r²SCAN+rVV10 predicts that HBr-adsorbed bixbyite In2O3(111) (10.1 HBr/nm², initially bare) (1.78 nm² supercell) (remark: a rebuilt layer, which a real surface needn't reach) has an average Bader charge before modification on lifted surface In bonded to 4 added Br of 1.90 e, a mean Bader charge after the modification, lifted surface In bonded to 4 Br of the added atoms of 1.51 e, a mean d(In–O) of intact back bonds before modification (lifted surface In bearing 4 added Br) of 2.152 Å and an In–O bond length following modification, averaged over the intact back bonds of raised surface In bonded to 4 added Br of 2.279 Å.
r²SCAN+rVV10 predicts that a rearranged, initially bare monoclinic HfO2(001) surface in which 2.8 O atoms per nm² have each been replaced by 2 Br (1.05 nm² supercell) (remark: a rebuilt layer, which a real surface needn't reach) has a mean QTAIM (Bader) atomic charge in the starting surface, surface Hf subsequently bonded to 2 added Br of 2.65 e, a ⟨q_Bader⟩ after modification, surface Hf coordinated by 2 added Br of 2.60 e, an average backbond length to O before the modification for surface Hf bound to 2 of the added Br (intact backbonds only) of 2.116 Å and a mean interatomic distance along intact Hf–O back bonds in the modified surface, for surface Hf binding 2 added Br of 2.110 Å.
r²SCAN+rVV10 predicts that β-phase Si3N4(0001) with 6.0 nm⁻² OH and 6.0 nm⁻² NH, with 4.0 nm⁻² OH exchanged for Cl (1.50 nm² supercell) (remark: the starting surface has a lower form) has a mean QTAIM (Bader) atomic charge in the starting surface, surface Si subsequently bonded to 1 added Cl of 3.25 e, a ⟨q_Bader⟩ after modification, surface Si coordinated by 1 added Cl of 3.18 e, an average backbond length to N before the modification for surface Si bound to 1 of the added Cl (intact backbonds only) of 1.724 Å and a mean interatomic distance along intact Si–N back bonds in the modified surface, for surface Si binding 1 added Cl of 1.711 Å.
r²SCAN+rVV10 predicts that initially bare Rh(111), after adsorbing 12.1 H per nm² (0.75 nm² cell) (remark: its electronic state is in doubt; r2SCAN+rVV10's magnetism here may be an artefact) has a mean QTAIM (Bader) atomic charge in the starting surface, surface Rh subsequently bonded to 2 added H of -0.05 e, a ⟨q_Bader⟩ after modification, surface Rh coordinated by 2 added H of 0.08 e, an average backbond length to Rh before the modification for surface Rh bound to 2 of the added H (intact backbonds only) of 2.668 Å and a dbb(Rh–Rh), mean over intact back bonds, after modification, surface Rh bonded to 2 added H of 2.674 Å.
r²SCAN+rVV10 predicts that initially bare Ir(111), after adsorbing 11.8 I per nm² (0.76 nm² cell) (remark: a rebuilt layer, which a real surface needn't reach) has an average Bader charge before modification on lifted surface Ir bonded to 6 added I of -0.07 e and a mean Bader charge after the modification, lifted surface Ir bonded to 6 I of the added atoms of 0.14 e.
r²SCAN+rVV10 gives the clean RuAl(110) surface after uptake of 4.0 Br atoms/nm² (1.00 nm² supercell) (remark: r2SCAN+rVV10's magnetism here may be an artefact) a mean QTAIM (Bader) atomic charge in the starting surface, surface Al subsequently bonded to 1 added Br of 1.72 e, a ⟨q_Bader⟩ after modification, surface Al coordinated by 1 added Br of 1.95 e, an average backbond length to Ru before the modification for surface Al bound to 1 of the added Br (intact backbonds only) of 2.574 Å and a mean interatomic distance along intact Al–Ru back bonds in the modified surface, for surface Al binding 1 added Br of 2.590 Å.
r²SCAN+rVV10 predicts that a-TiO2(101) (a = anatase), initially bare, with 1.7 O per nm² each replaced by 2 Br (1.16 nm² supercell) has a mean QTAIM (Bader) atomic charge in the starting surface, surface Ti subsequently bonded to 1 added Br of 2.31 e, a ⟨q_Bader⟩ after modification, surface Ti coordinated by 1 added Br of 2.27 e, an average backbond length to O before the modification for surface Ti bound to 1 of the added Br (intact backbonds only) of 1.950 Å and a mean interatomic distance along intact Ti–O back bonds in the modified surface, for surface Ti binding 1 added Br of 1.940 Å.
r²SCAN+rVV10 predicts that Si(111) bearing one H per top Si atom, following adsorption of 6.9 H per nm² (1.15 nm² supercell) (remark: a rebuilt layer, which a real surface needn't reach) has a mean QTAIM (Bader) atomic charge in the starting surface, surface Si subsequently bonded to 1 added H of 0.33 e, a ⟨q_Bader⟩ after modification, surface Si coordinated by 1 added H of 1.01 e, an average backbond length to Si before the modification for surface Si bound to 1 of the added H (intact backbonds only) of 2.349 Å and a dbb(Si–Si), mean over intact back bonds, after modification, surface Si bonded to 1 added H of 2.336 Å.